Simulation summary

Calculations on the reaction Si-O + HBr → Si-Br + H-O of one molecule with one Si-O bond in organosilicate glass (SiCOH) with one methyl group to three Si (modelled as Si30C10O55H30) (at the bond with the lowest transition state found) with rev-vdW-DF2 on r2SCAN+rVV10 geometries (remark: barely checked against measurements; the glass is a bond-switching model; probably about 0.2 eV too low, to judge by coupled cluster on molecules; the attacked bond doesn't fully break) yield a transition-state energy above the molecule's lowest state beside the bond of 1.16 eV.
With HSE06-D3(BJ)//r2SCAN+rVV10, we obtain for the reaction O-Fe(C5H5)* + H2S → O-Fe(SH)* + CpH (co-reactant's ligand exchange; following O-H* + FeCp2 → O-Fe(C5H5)* + CpH; the grafted Fe is bonded to one O and one OH of the surface) on α-cristobalite SiO2(101) surface with a single-silanol density of 4.9 nm⁻² (cell cross-section 1.63 nm² parallel to the surface) (remark: r2SCAN+rVV10 missed its lab check on barriers) an activation barrier from the adsorbed state of 0.54 eV, a transition-state energy relative to the separated reactants of -0.02 eV, an activation energy of the reverse reaction starting from the adsorbed products of 0.73 eV and a ΔE‡_overall, largest rise from any state to a subsequent one, desorption step included of 0.79 eV.
With HSE06-D3(BJ)//r2SCAN+rVV10, we obtain for the reaction PHC(CH3)3* → PH2* + CH2C(CH3)2(g) (β-hydride elimination; the group's β H atom goes to the P atom that bore the alkyl) at the two atoms of one dimer (Ge-PHC(CH3)3 and Ge-H) on H/Ge(001)-(2×1), H-covered everywhere but the reaction site (cell cross-section 2.56 nm² parallel to the surface) (remark: not checked against measurements; a lower path may exist; its electronic state is in doubt) an Ea of 2.76 eV and an activation energy of the reverse reaction starting from the adsorbed products of 1.71 eV.
With HSE06-D3(BJ)//r2SCAN+rVV10 with a ωB97M-V cluster correction, we obtain for the etch step (*N)2(*NH)Si(OH) + H2O(g) + H2O(g) → (*N)(*NH)Si(OH)2 + *NH + H2O(g) (H2O breaking the Si-N back bond (to *N), with a second H2O as the proton's relay) on β-Si3N4(0001) surface with 6.0 NH2 groups and 6.0 NH groups per nm² (computational cell spanning 1.50 nm² in the surface plane) (remark: r2SCAN+rVV10 missed its lab check on barriers; a lower path may exist) an energy barrier from the adsorbed reactants to the transition state of 2.12 eV, a transition-state energy relative to the separated reactants of 1.12 eV, a reverse barrier height measured from the adsorbed product state of 0.49 eV and a ΔE_overall (maximum of later-state minus earlier-state energy, incl. desorption) of 2.12 eV.
With ωB97M-V//r2SCAN+rVV10 with a CCSD(T) cluster correction, we obtain for the reaction SiH4(g) + H* → SiH3* + H2(g) (exchange with a surface group; the molecule's Si atom gives one of its own H atoms to the leaving group, and takes the surface's) at a surface Sn atom next to Ge on Ge(001)-(2×1)-H surface (cell cross-section 2.56 nm² parallel to the surface) (remark: not checked against measurements; a lower path may exist) an activation barrier from the adsorbed state of 2.61 eV, a transition-state energy relative to the separated reactants of 2.36 eV, an activation energy of the reverse reaction starting from the adsorbed products of 2.74 eV and a ΔE‡_overall, largest rise from any state to a subsequent one, desorption step included of 2.61 eV.
Calculations on the reaction W-O + NH3 → W-NH2 + H-O of one molecule with one W-O bond in WO3 in non-crystalline form (typical site: r(W–O) = 1.69 Å, attacked W bonded to 6 O, leaving O bonded to 1 W) with r2SCAN on r2SCAN+rVV10 geometries (remark: barely checked against measurements; a learned potential made the glass; other bonds change too; its cells are open ones, with large voids; probably about 0.2 eV too low, to judge by coupled cluster on molecules; the search is unsure in glasses with a metal; includes the molecule's move from another atom, where it may react more easily; the attacked bond doesn't fully break) yield a transition-state energy above the molecule's lowest state beside the bond of 2.19 eV.
With RPBE//r2SCAN+rVV10, we obtain for the etch step Br2(g) → Br (held as an anion, near the surface but with no covalent bond to it) + Br (on a further Si and its neighbour Si), with the surface's Si-Si parted (the first reaction of Br2 near the Si-Si chain bond of (*Si)(*SiH)2SiBr) on H-covered Si(110) with one adatom bound to each topmost Si (computational cell spanning 1.25 nm² in the surface plane) (remark: r2SCAN+rVV10 missed its lab check on barriers; a lower path may exist; another bond may react more easily) an energy barrier from the adsorbed reactants to the transition state of 0.91 eV, a transition-state energy relative to the separated reactants of 0.90 eV, a reverse barrier height of -0.11 eV and an overall Ea (max. rise from any state to a later state) of 1.01 eV.
With rev-vdW-DF2//r2SCAN+rVV10, we obtain for the etch step *AlF + *O + HF(g) + H2O(g) → *AlF-F + *O-H + H2O(g) (HF splitting its H-F bond over AlF and O, with H2O as the proton's relay) on a-Al2O3 with 7.2 F atoms/nm² (one Al at the site, coordinated before reaction to one F (1.78 Å) and four O (1.80, 1.88, 1.88, 1.88 Å), cell area 1.11 nm²) (remark: not checked against measurements; a barrierless path may exist; a higher saddle may lie on the way; a lower path may exist; a surface atom is also pulled from its site; one patch of a glass that a learned potential made; one site of one small amorphous model; the saddle covers only a later part of the step; the surface is metastable, as it has a lower form) an Ea from the start of the path of 0.26 eV, a transition-state energy relative to the separated reactants of -2.24 eV and a ΔE_overall (maximum of later-state minus earlier-state energy, incl. desorption) of 1.15 eV.
With ωB97M-V//r2SCAN+rVV10, we obtain for the reaction O-H* + In(NMe2)3 → O-In(NMe2)2* + HNMe2 (first ligand exchange) on hydroxylated beta-Ga2O3 (010) surface with 5.8 terminal and 5.8 bridging OH groups per square nanometre (cell cross-section 1.37 nm² parallel to the surface) (remark: r2SCAN+rVV10 missed its lab check on barriers; a barrierless path may exist; a more strongly bound state lies off this path) an activation barrier from the adsorbed state of 0.44 eV.
Calculations on the reaction Si-Si + H2 → Si-H + H-Si of one molecule with one Si-Si bond in amorphous SiO_x (x = 1.5) in a supercell of composition Si44O66 (for the bond that gave the lowest TS in the search) with rev-vdW-DF2 on r2SCAN+rVV10 geometries (remark: barely checked against measurements; the glass is a bond-switching model; probably about 0.2 eV too low, to judge by coupled cluster on molecules) yield a transition-state energy above the molecule's lowest state beside the bond of 1.41 eV.
With ωB97M-V//r2SCAN+rVV10, we obtain for the etch step (*F)(*S)(*SH)ZnF → the surface without it + ZnF2(g) (ZnF2 leaving; once the site has reacted with 2 HF) on bare ZnS(110) (zinc-blende phase) (simulation cell with a 1.22 nm² cross-section parallel to the surface) (remark: not checked against measurements; no saddle was found) an Ea of 1.55 eV.
With HSE06-D3(BJ)//r2SCAN+rVV10, we obtain for the reaction Mg(C5H5)2(g) + H* → MgC5H5* + C5H6(g) (exchange with a surface group; the molecule's C atom bonds to the surface group's H atom, and the rest of the molecule stays on the surface) at a surface N atom on H-covered InN(000-1) surface (H-covered to 0.75 monolayer, 1.30 nm² periodic surface cell) (remark: not checked against measurements; a lower path may exist; the saddle may be that of another motion) an activation barrier from the adsorbed state of 1.54 eV, a transition-state energy relative to the separated reactants of 0.16 eV, an activation energy of the reverse reaction starting from the adsorbed products of 0.11 eV and a ΔE‡_overall, largest rise from any state to a subsequent one, desorption step included of 1.54 eV.
With r2SCAN+rVV10, we obtain for the reaction H* + H* → H2(g) (recombinative desorption) at two bonded surface atoms (Ga-H and N-H) on otherwise bare GaN(10-10) with its in-plane lattice constants changed by +1.5% (cell cross-section 1.35 nm² parallel to the surface) (remark: this method missed its lab check on barriers) an Ea of 2.43 eV and an activation energy of the reverse reaction starting from the adsorbed products of 0.68 eV.
Calculations on the etch step *Al + *OH + HCl(g) + H2O(g) → *Al-Cl + H2O(g) + H2O(g) (HCl turning OH into H2O, with H2O as the proton's relay) on AlN(0001) with 0.75 ML OH and 0.25 ML H2O on the top-layer Al sites (computational cell spanning 1.00 nm² in the surface plane) with r2SCAN+rVV10 (remark: not checked against measurements; a higher saddle may lie on the way; a lower path may exist; other bonds change too; the polar slab has an unscreened field; the saddle covers only a later part of the step; the surface is metastable, as it has a lower form) yield an Ea from the start of the path of 0.63 eV and a transition-state energy relative to the separated reactants of -0.92 eV.
With HSE06-D3(BJ)//r2SCAN+rVV10, we obtain for the ligand transfer F* + SiBr4 → Br* + SiFBr3, which hands Br to a top Zr atom (originally bonded to 5 F and 3 O) on fluorinated monoclinic ZrO2(-111), with 18.0 F per nm² (1.33 nm² cell) (remark: r2SCAN+rVV10 missed its lab check on barriers; no saddle was found; the product has a lower form; the starting site has a lower form; the surface is metastable, as it has a lower form) an intrinsic activation energy (relative to the adsorbed reactant) of 1.31 eV and a max_(i<j) (Ej − Ei) along the reaction path, including desorption of 1.31 eV.
Calculations on the reaction O2 → O* + O* (dissociative adsorption) on bare Al(111) (1.10 nm² cell) with r2SCAN+rVV10 (remark: this method missed its lab check on barriers; no saddle was found) yield an activation barrier relative to the start of the reaction pathway of 0.00 eV.
With r2SCAN on r2SCAN+rVV10 geometries, we obtain for the reaction Si-C + HBr → Si-Br + H-C of one molecule with one Si-C bond in amorphous SiC:H with a hydrogen content of 42 at.% (simulation cell Si40C44H60) (for one 1.9 Å bond chosen for a low-energy transition state, attacked Si bonded to 4 C, leaving C bonded to 4 Si at 84°, 104° and 136° to that bond) (remark: barely checked against measurements; the glass is a bond-switching model; probably about 0.2 eV too low, to judge by coupled cluster on molecules; the highest of 2 saddles; the molecule is no longer intact at the start) a transition-state energy above the molecule's lowest state beside the bond of 0.51 eV.
Calculations on the reaction Zn(CH3)2(g) → ZnCH3* + CH3* (dissociative adsorption; ZnCH3 goes to the As atom and CH3 to the In atom) at a threefold atom at the trench's edge and the dimer atom that it bears (bare In and bare As) on clean InAs(001)-(2×4)β2 (cell cross-section 2.96 nm² parallel to the surface) with r2SCAN+rVV10 (remark: this method missed its lab check on barriers) yield an activation barrier from the adsorbed state of 0.41 eV, a transition-state energy relative to the separated reactants of -0.44 eV, an activation energy of the reverse reaction of 0.55 eV and an energetic span of the reaction path (largest rise from any state to a later one) of 0.41 eV.
Calculations on the reaction B-N + CH3OH → B-OCH3 + H-N of one molecule with one B-N bond in amorphous Si28B24N54C8H10 cell representing SiBCN with 8 at.% H (at one representative 1.44 Å bond, attacked B coordinated to 2 N and 1 C, leaving N coordinated to 2 B and 1 Si at 117° and 121° to that bond) with rev-vdW-DF2 on r2SCAN+rVV10 geometries (remark: barely checked against measurements; the glass is a bond-switching model; other bonds change too; this glass's gap and easiest reactions may be those of defects; probably about 0.2 eV too low, to judge by coupled cluster on molecules; the attacked bond doesn't fully break) yield a transition-state energy above the molecule's lowest state beside the bond of 1.86 eV.
With RPBE//r2SCAN+rVV10, we obtain for the reaction OH* + EtOH → OEt* + H2O (surface group's replacement) on hydroxylated monoclinic HfO2(-111) surface bearing 2.3 terminal OH and 2.3 bridging OH per nm² (calculated in a cell of 1.31 square nanometers) (remark: not checked against measurements; the barrier may be largely the molecule's release from another site; the saddle covers only part of the step) an Ea (from the adsorbed state) of 0.40 eV, a transition-state energy relative to the separated reactants of -0.14 eV, an Ea,rev (from adsorbed products) of -0.07 eV and an effective activation barrier E_eff (maximum height of any state above any preceding state, desorption included) of 0.83 eV.
Calculations on the reaction CH4(g) + H* → CH3* + H2(g) (exchange with a surface group; the two bonds swap partners) at a surface Si atom on 2 × 1 H-covered (001) surface of cubic 3C-SiC (cell cross-section 1.52 nm² parallel to the surface) with r2SCAN+rVV10 (remark: not checked against measurements) yield an activation barrier from the adsorbed state of 3.27 eV, a transition-state energy relative to the separated reactants of 3.16 eV, an activation energy of the reverse reaction starting from the adsorbed products of 2.86 eV and a ΔE‡_overall, largest rise from any state to a subsequent one, desorption step included of 3.27 eV.
With HSE06-D3(BJ)//r2SCAN+rVV10, we obtain for the reaction O-SnMe(NMe2)2* + H2O → O-SnMe(NMe2)(OH)* + HNMe2 (co-reactant's ligand exchange; following O-H* + SnMe(NMe2)3 → O-SnMe(NMe2)2* + HNMe2; the grafted Sn is bonded to one O of the surface) on hydroxylated bixbyite In2O3(111), with 3.4 bridging OH per nm² (1.78 nm² cell) (remark: r2SCAN+rVV10 missed its lab check on barriers; the barrier may be largely the molecule's release from another site) an activation barrier from the adsorbed state of 0.80 eV, a transition-state energy relative to the separated reactants of -0.12 eV, an activation energy of the reverse reaction starting from the adsorbed products of 0.52 eV and a ΔE‡_overall, largest rise from any state to a subsequent one, desorption step included of 0.80 eV.
Calculations on the ligand transfer F* + B(CH3)3 → CH3* + BF(CH3)2, which hands CH3 to a top In atom (originally bonded to 6 F) on (01-12) InF3 (simulation cell with a 1.17 nm² cross-section parallel to the surface) with r2SCAN+rVV10 (remark: this method missed its lab check on barriers) yield an intrinsic activation energy (relative to the adsorbed reactant) of 0.12 eV, a transition-state energy relative to the separated reactants of -0.31 eV and an Ea,rev (from the adsorbed products) of 0.42 eV.
With r2SCAN+rVV10, we obtain for the reaction Sb(CH3)3(g) → Sb(CH3)2* + CH3* (dissociative adsorption) at two atoms of one trimer (bare As and bare As) on clean GaAs(111)B-2×2 (1.66 nm² cell) (remark: this method missed its lab check on barriers; a lower path may exist) an activation barrier from the adsorbed state of 2.46 eV, a transition-state energy relative to the separated reactants of 1.92 eV and an energetic span of the reaction path (largest rise from any state to a later one) of 2.46 eV.